Simulation summary

When a top Zn atom (originally bonded to 4 F and 1 O) carrying 1 PMe3 on fluorinated ZnO(10-10) in the wurtzite structure, 11.9×10¹⁴ F/cm² (periodic surface cell, 1.34 nm² in area) is calculated with r²SCAN+rVV10 (remark: a state may be metastable; the surface is metastable, as it has a lower form), the Bader partial charge on the zinc atom is 1.23 e, the total Bader charge on the ligands is 0.39 e, the outward atomic displacement of Zn is -0.13 Å, the length of the shortest bond between Zn and a surface atom is 1.95 Å and the Nb(Zn–surface), remaining is 4.